Computed values

A C atom (bonded to 3 H and N; one of 8 alike) of intact adsorbed Hf(NMe2)4 on pristine AlN(101̄0) (at a coverage of 0.59/nm²) was studied in r2SCAN+rVV10 (remark: partly dissociated, with a bond stretched by over 18%), where its smallest bonded C–H distance equals 1.09 angstrom, its longest C-H bond distance equals 1.10 angstrom, its C-N bond distance equals 1.44 angstrom and its z − z(top heavy atom of the adsorbate-free surface) equals 5.0 angstrom.
Within hybrid DFT (HSE06), As replacing Si neighboring Cl replacing C in 4H-SiC (4H polytype, charge -1, spin 1/2, on the hexagonal site of C and the hexagonal site of Si, about C1 symmetry, nucleus: C with 4 Si at 1.87 to 1.89 Å, 4.41 Å from the atom with the most spin) is found to have a smallest-magnitude principal value of the ¹³C hyperfine tensor of 25.8 MHz, an A(¹³C) principal value (second largest in magnitude) of 25.8 MHz, a largest-magnitude principal component of the carbon-13 HFC tensor of 29.4 MHz and a core-polarization correction to the ¹³C Fermi-contact hyperfine coupling of -0.56 MHz.
interstitial O near the interface of Al2O3 on GaN(0001) (0.0 Å into the GaN from interface 2, the N face, (000-1), of GaN against Al2O3, bonded to 3 Ga at charge +2, bonded to 3 Al at charge -2) was studied in hybrid DFT (HSE06) (remark: one site in one model; includes a wider rearrangement of the stack; the defect moves or rebonds away from this site; its depth differs with its charge; this method missed its lab check; includes rebonding), where its total mass-weighted displacement, +2/0 equals 22.3 amu^½ Å.
RuCl₂(CO)₃* + AlH₃* → RuCl(CO)₃* + AlH₃Cl* on Ru(0001) was studied in harmonic transition-state theory on r2SCAN+rVV10//rev-vdW-DF2 (remark: the same calculation in rev-vdW-DF2 missed its lab check on barriers; a ligand is bound by another atom than usual; the saddle has no imaginary mode on a rigid slab; the saddle is mainly another motion than the bond's breaking), where its log10(k_rev/s⁻¹) at 300 °C, per site at unit coverages equals -1.4.
Within r2SCAN+rVV10 on rescaled rev-vdW-DF2 geometries, inward hopping of N atoms at the TiSi(210) surface with Si/Ti termination (axes b < c < a, the most weakly bound atom of an adsorbed layer of 5.1 N atoms/nm² (5 per cell), with the others left on the surface, from its most stable site up to 2.15 Å deep to that 2.15 to 4.3 Å deep) (remark: not checked against measurements) is found to have an overall activation barrier Ea (not ZPE-corrected) of 1.77 eV.
A Zn atom (bonded to 4 O at 1.94 to 2.07 Å) (the higher in coupling of 2 such) in amorphous In-Zn-O with In:Zn = 1:3 (quenched sample no. 5, free of defects) was studied in DFT (r2SCAN) (remark: such values missed their lab check; a learned potential made the glass), where its ⁶⁷Zn C_Q equals 28.9 MHz and its ηQ equals 0.72.
Within rev-vdW-DF2, the band of the S-H stretch of hydrogen-bonded SH2 bonded to Zn (the lower in wavenumber of 2 such; one mode per cell) at the reacting site before the step S-H* + HfCl4 → S-HfCl3* + HCl on one-third dissociated H₂S monolayer on zinc-blende ZnS(110) (one molecule per surface Zn, fragments SH and H) (cell covering 1.2 square nanometres) (remark: not checked against measurements) is found to have an out-of-plane IR intensity per cell of 0.1 km/mol.
Si–O bond cleavage in Si(OH)₃-OSi(OH)₃ (a cluster model of SiO₂) by H₃PO₄ in aqueous solution (4 extra explicit H2O, [etchant] = 1 M, associative pathway) was studied in ωB97M-V/C-PCM//B3LYP-D4 (remark: this method missed its lab check), where its ΔG of the reactant complex vs. separated reactants (25 °C) equals 20.2 kJ mol⁻¹, its Gibbs free energy of the first transition state (Si-O bond formation and H transfer) relative to the separated reactants at 25 °C equals 63.4 kJ mol⁻¹, its free energy of the adduct intermediate relative to the isolated reactants at 25 °C equals 21.3 kJ mol⁻¹, its ΔG(TS2, Si–O cleavage + 4 H transfers) vs. separated reactants at 25 °C equals 76.2 kJ mol⁻¹ and its Gibbs energy ΔG of the post-reactive complex relative to the reactants at infinite separation (25 °C) equals 12.1 kJ mol⁻¹.
Within harmonic transition-state theory on optB88-vdW//rev-vdW-DF2, the reaction of adsorbed Rh(hfac) with adsorbed H giving adsorbed Rh and adsorbed Hhfac on Rh(100) (Hhfac: hexafluoroacetylacetone (enol), hfac: hexafluoroacetylacetonate) (remark: the same calculation in rev-vdW-DF2 missed its lab check on barriers; a bond is so stretched that an adsorbate may be little more than its pieces) is found to have a log10 of the forward rate constant in s⁻¹ at 200 °C, per site at unit coverages of 1.2, a log10 of the forward rate constant in s⁻¹ at 300 °C, per site at unit coverages of 3.4 and a log10 of the forward rate constant in s⁻¹ at 400 °C, per site at unit coverages of 4.9.
An ordered monolayer of the phosphonic acid C12H11O3P (R-PO(OH)2 → RPO3H* + ½ H2, R = biphenyl-4-yl) on clean gold (111) surface (4.58 molecules/nm², 2 per cell) was studied in rev-vdW-DF2 (remark: this kind of calculation missed its lab check; such tilts were far too large; without the herringbone reconstruction), where its average inclination of the tails to the substrate normal equals 1 degrees.
Within harmonic transition-state theory on optB88-vdW//rev-vdW-DF2, SiH₂Cl₂* → SiHCl₂* + H* on CoSi₂(111), Si-terminated, 1.8 PF₃ nm⁻² precoverage (1.12 nm² of surface per periodic cell) (remark: the same calculation in rev-vdW-DF2 missed its lab check on clean surfaces' barriers) is found to have a log10 of the forward rate constant in s⁻¹ at 200 °C of 5.3, a log10 of the forward rate constant in s⁻¹ at 300 °C of 6.5, a log10 of the forward rate constant in s⁻¹ at 400 °C of 7.3, a log10(k_rev/s⁻¹) at 300 °C, per site at unit coverages of 1.4 and a log10(sr) at 300 °C, with sr the reactive sticking coefficient without blocking by the layer of -4.8.
Within harmonic transition-state theory on RPBE//rev-vdW-DF2, the decomposition of surface-bound Ni(CO)₄ to surface-bound Ni(CO)₃ and CO on aluminum-terminated Ni₂Al₃(101̄1) is found to have a log10 of the forward rate constant in s⁻¹ at 200 °C of 9.9, a log10 of the forward rate constant in s⁻¹ at 300 °C of 10.3, a log10 of the forward rate constant in s⁻¹ at 400 °C of 10.6 and a common logarithm of the reaction probability per molecule striking the surface from the gas at 300 °C of -5.7.
the reaction Al(CH3)* → Al* + CH3* on Al-terminated Al3Ti(110) precovered with 10.7 C per nm² (1.4 nm² of surface per periodic cell) was studied in harmonic transition-state theory on optB88-vdW//rev-vdW-DF2 (remark: the same calculation in rev-vdW-DF2 missed its lab check on clean surfaces' barriers; the surface itself rearranges; the layer has a lower arrangement that the search missed; the saddle has no imaginary mode on a rigid slab; may include a further rebuilding of the surface), where its log10 of the forward rate constant in s⁻¹ at 200 °C equals 4.6, its log10 of the forward rate constant in s⁻¹ at 300 °C equals 5.9 and its log10 of the forward rate constant in s⁻¹ at 400 °C equals 6.8.
Within r2SCAN ΔSCF on r2SCAN+rVV10 geometries, a surface Ti atom (bonded to 4 O, and to O of the adsorbate; 1.5 Å below the adsorbate-free surface's top heavy atom) beside reacted MeCHO (turned into C2H5O2 (with OH from the slab, on Ti)) on hydroxylated anatase TiO2(001), with 4.7 terminal OH per nm² (coverage 0.78 per nm²) (remark: the real surface's full reconstruction is left out; other products may be lower; less sure for a transition metal in a compound) is found to have a Ti 2p3/2 BE shift from the substrate signal of -0.40 eV, a Ti 2p3/2 BE shift from the substrate line (initial-state part only) of -0.66 eV and a final-state (screening) contribution to the Ti 2p3/2 binding energy shift from the substrate line of 0.26 eV.
Os replacing Mg in Mg1 O1 (charge +2, spin 1, about D4h symmetry, nucleus: Mg with 6 O at 2.04 to 2.17 Å, 3.04 Å from the atom with the most spin, mean of 8 alike) was studied in hybrid DFT (HSE06) (remark: the isotropic part lacks core polarization), where its smallest-magnitude principal value of the ²⁵Mg hyperfine tensor equals -0.79 MHz, its intermediate-magnitude principal value of the ²⁵Mg hyperfine tensor equals -0.80 MHz and its ²⁵Mg principal hyperfine coupling constant of largest magnitude equals -1.36 MHz.
Rh(CO)* on Al/Rh-terminated RhAl(110) precovered with 5.9 Al(CH₃)/nm² (1.01 nm² of surface per periodic cell) was studied in rev-vdW-DF2, where its nearest-neighbour Rh_ads–Al_surf distance equals 2.54 angstrom, its shortest adsorbate-surface Rh-Rh bond length equals 2.92 angstrom, its rhodium–carbon bond length in the adsorbate equals 1.87 angstrom and its carbon–oxygen bond length in the adsorbate equals 1.16 angstrom.
Within CCSD(T)//ωB97X-D3(BJ), the gas-phase dissociative ionization e⁻ + SnMe3(NHMe) → SnMe2(NHMe)⁺ + CH3 + 2 e⁻ (remark: not checked against measurements) is found to have a thermodynamic threshold (T = 0 K) of 8.92 eV.
Within LAK on r2SCAN geometries, an O atom (bonded to 2 In and 2 Zn; 3.35 Å from the defect) at an O vacancy (charge 0; the missing O was bonded to 2 In and 2 Zn; nearest metals In at 1.6 Å, Zn at 1.9 Å, In at 2.2 Å, Zn at 2.7 Å and In at 3.8 Å) in amorphous In-Zn-O with In:Zn = 5:1 (remark: such values missed their lab check; a learned potential made the glass; it may ionize in a larger cell) is found to have a ¹⁷O quadrupole coupling C_Q (eQV_zz/h) of 1.93 MHz.
An O atom (bonded to 3 Zn; to 4 Zn without the defect; 3.85 Å from the defect) at an O vacancy with one H 3.5 Å away (charge -1; as H on metal; the missing O was bonded to 1 In and 3 Zn; the metals nearest to the vacant site are In at 1.6 Å, Zn at 1.9 Å, Zn at 2.6 Å, Zn at 2.6 Å and Zn at 3.0 Å) in amorphous In-Zn-O with In:Zn = 1:5 was studied in DFT (r2SCAN) (remark: such values missed their lab check; a learned potential made the glass; metals trap two of the electrons, and in HSE06 such forms are almost never as stable as charge +1; includes a lasting rearrangement of the glass), where its ¹⁷O quadrupole coupling C_Q (eQV_zz/h) equals 3.57 MHz and its ηQ equals 0.40.
the gas-phase protolysis Sc(MeCp)3 + HCOOH → Sc(HCOO)(MeCp)2 + MeCpH (MeCpH: 1-methylcyclopentadiene) was studied in transition-state theory with Eckart tunneling on PBE0-D3(BJ)//ωB97X-D3(BJ) (remark: the same calculation in ωB97M-V missed its lab check on rates; overstated, as the saddle lies below the reactants), where its log10 of the high-pressure-limit rate constant (cm³ molecule⁻¹ s⁻¹) at 100 °C equals -9.5, its log10 of the high-pressure-limit rate constant (cm³ molecule⁻¹ s⁻¹) at 200 °C equals -9.9, its log10 of the high-pressure-limit rate constant (cm³ molecule⁻¹ s⁻¹) at 300 °C equals -10.7 and its log10 of the high-pressure-limit rate constant (cm³ molecule⁻¹ s⁻¹) at 400 °C equals -11.2.
Within RPBE at r2SCAN's lattice, a Sb vacancy defect neighboring an interstitial H atom in Ga1 Sb1 (charge 0, Cs symmetry, local vibrational mode: the 3rd highest of 3, a bend or wag of H across its bond to Ga) is found to have a harmonic vibrational frequency (64-site supercell, single k-point) of 422 cm⁻¹.
Within HISS, Ge replacing Si in sinoite (Si₂N₂O) (μ_tot(q = -1) = 1 μB, μ_tot(q = -2) = 0 μB) (remark: one charge is never the lowest (negative U); it has rearranged away from the named sites; the same atoms are lower as another defect) is found to have an offset ΔQ of the potential energy curve minima for charge states -1 and -2 of 10.34 amu^½ Å and a max. atomic displacement, -1/-2 of 1.13 angstrom.
tetragonal (P42/nmc) HfO₂ co-doped with 3.12 at.% La and 3.12 at.% P (cation basis) (relaxed lattice parameters and positions (zero stress), one Hf₃₀LaPO₆₄ SQS, no configurational averaging) was studied in r2SCAN+rVV10 (remark: this method missed its lab check; the tetragonal cell is distorted, and is tetragonal only on average), where its total energy relative to the ferroelectric orthorhombic phase (Pca21) equals -12.7 meV per formula unit.
Within optB88-vdW//rev-vdW-DF2, the reaction N2O* → N2* + O* on Ir(111) precovered with 7.8 CO per nm² (1.03 nm² cell) (remark: the same calculation in rev-vdW-DF2 missed its lab check on clean surfaces' barriers; the layer rearranges into a higher form than its reference, and a lower one may exist; the top lies below the separated reactants or products) is found to have a reaction barrier measured from the adsorbed reactant of -0.02 eV.
An O atom (bonded to 3 Ga; 2.59 Å from the defect) at an O vacancy holding one H (charge -1; as H on metal; the missing O was bonded to 1 In and 3 Ga; nearest metals Ga at 1.8 Å, Ga at 2.0 Å, In at 2.5 Å, Ga at 2.5 Å and Ga at 3.1 Å) in amorphous indium gallium zinc oxide with an atomic ratio of In:Ga:Zn = 1:4:1 was studied in DFT (r2SCAN) (remark: not checked against measurements; a learned potential made the glass; metals trap two of the electrons, and in HSE06 such forms are almost never as stable as charge +1; without the cell's charged background, about 0.2 eV higher per unit of positive charge; with the core hole its sign may differ), where its initial-state O 1s core-level shift (CLS) from the mean O binding energy in the defect-free film equals 0.15 eV and its change in the atom's initial-state O 1s binding energy on introducing the defect equals 0.16 eV.
Within LAK on r2SCAN geometries, an O atom (bonded to 3 Ga; 3.62 Å from the defect) at interstitial H (charge +1; as a hydroxyl; nearest metals Ga at 2.4 Å, Zn at 2.4 Å, Ga at 3.0 Å, Zn at 3.1 Å and Zn at 3.5 Å) in amorphous Ga-Zn-O with Ga:Zn = 1:1 (remark: such values missed their lab check; a learned potential made the glass) is found to have a ¹⁷O quadrupole coupling C_Q (eQV_zz/h) of 3.91 MHz.
The band of the bend of SiH bonded to Ge and two Si (2 modes per cell) beside the reacting site before the step SiH3CH3(g) → SiH2CH3* + H* (at two bonded surface atoms (bare Ge and bare Ge)) on Si(110) surface with all other sites capped by H (cell covering 1.3 square nanometres) was studied in r2SCAN+rVV10 (remark: not checked against measurements), where its out-of-plane IR intensity per cell equals 1.3 km/mol.
Within r2SCAN ΔSCF, an O atom (of a hydroxyl; neighbours Zn at 1.96 Å (which has 4 O), Zn at 2.00 Å (5 O), In at 2.20 Å (6 O); H at 0.993 Å; 0.99 Å from the defect) at two interstitial H from a split H2 (charge 0; as one H on metal and a hydroxyl; the metals nearest to either H are Zn at 1.6 Å, Zn at 2.4 Å, Zn at 2.4 Å, Zn at 2.5 Å and In at 2.6 Å) in amorphous In-Zn oxide (In:Zn = 1:2) (remark: a learned potential made the glass) is found to have an O 1s core-level binding energy shift relative to the O average in the defect-free film of 1.56 eV.
Sb_4/SiO₂(101) (α-cristobalite, 2.4 OSiMe3 nm⁻², 2.4 OH nm⁻²) (unreacted with the surface) was studied in HSE06+D3(BJ)//r2SCAN+rVV10 (remark: the same calculation in r2SCAN+rVV10 missed its lab check; may include a change of the surface itself; the flat form isn't level), where its energy of the non-flat (heaped or upright) geometry referenced to the flat-lying geometry equals -1.84 eV.
S replacing N neighboring Si replacing B in cubic B1 N1 (F4̄3m) (charge 0, atom: Si with 3 N at 1.64 to 1.74 Å, 1 B at 1.92 Å and 1 S at 2.12 Å, part of the defect) was studied in r2SCAN ΔSCF (remark: such values missed their lab check; the frozen core may make Si's shifts 10 to 20% too large), where its ΔEB(Si 2p) relative to Si_B (q = +1) equals -2.86 eV, its Si 2p BE shift due to initial-state effects, relative to the Si-on-B defect at q = +1 equals -2.46 eV and its final-state screening term in ΔEB(Si 2p) relative to Si_B(q = +1) equals -0.40 eV.
Within DD-RSH-CAM, P replacing O in rhombohedral YOF (R3̄m) (remark: the host's gap may be too wide; this method missed its lab check) is found to have a charge-state transition level (+5/+1) referenced to the VBM of 4.38 eV and a charge-state transition level (+5/+1) under the CBM of 4.14 eV.
Within LAK on r2SCAN geometries, an O atom (bonded to 2 Ga and 1 Zn; 3.59 Å from the defect) at an O vacancy (charge 0; the missing O was bonded to 2 Ga and 1 Zn; nearest metals Ga at 1.6 Å, Zn at 1.8 Å, Ga at 2.3 Å, Ga at 2.5 Å and Zn at 3.4 Å) in amorphous Ga-Zn oxide (Ga:Zn = 2:1) (remark: such values missed their lab check; a learned potential made the glass) is found to have a ¹⁷O quadrupole coupling C_Q (eQV_zz/h) of 5.07 MHz.